At the r²SCAN level, an O atom (bonded to 2 In and 1 Zn; 2.80 Å from the defect) at an O vacancy holding one H (charge -1; as H on metal; the missing O was bonded to 1 In and 3 Zn; nearest metals Zn at 1.7 Å, Zn at 1.9 Å, In at 2.0 Å, Zn at 2.1 Å and Zn at 3.3 Å) in amorphous In-Ga-Zn oxide (In:Ga:Zn = 3:1:2) (remark: such values missed their lab check; a learned potential made the glass; it may ionize in a larger cell; metals trap two of the electrons, and in HSE06 such forms are almost never as stable as charge +1) shows a quadrupole coupling C_Q of ¹⁷O of 4.96 MHz and a field-gradient asymmetry η of 0.29. According to LAK on r2SCAN geometries, an O atom (bonded to 1 In and 2 Ga; 2.74 Å from the defect) at an O vacancy with one H 2.3 Å away (charge -1; as H on metal; the missing O was bonded to 1 In, 2 Ga and 1 Zn; the metals nearest to the vacant site are Ga at 1.6 Å, In at 1.7 Å, Ga at 2.5 Å, Zn at 2.6 Å and In at 3.7 Å) in amorphous mixed oxide of indium, gallium and zinc in the atomic proportions 1:2:1 (remark: such values missed their lab check; a learned potential made the glass; metals trap two of the electrons, and in HSE06 such forms are almost never as stable as charge +1) has a quadrupole coupling C_Q of ¹⁷O of 4.50 MHz. According to r²SCAN, an O atom (bonded to 1 In and 3 Zn at 1.98 to 2.08 Å) in amorphous In-Zn mixed oxide with a molar In-to-Zn ratio of 1:2 (sample 6, generated by quenching, no defect introduced) (remark: such values missed their lab check; a learned potential made the glass) has a quadrupole coupling C_Q of ¹⁷O of -3.28 MHz and a field-gradient asymmetry η of 0.55. At the HSE06 on r2SCAN geometries level, an O atom (bonded to 1 Ga and 2 Zn; 1.76 Å from the defect) at an O vacancy (charge +2; the missing O was bonded to 2 Ga and 1 Zn; nearest metals Zn at 2.0 Å, Ga at 2.2 Å, Ga at 2.9 Å, Zn at 3.3 Å and Ga at 3.5 Å) in amorphous Ga-Zn mixed oxide with a molar Ga-to-Zn ratio of 1:1 (remark: such values missed their lab check; a learned potential made the glass) shows a quadrupole coupling C_Q of ¹⁷O of 6.17 MHz.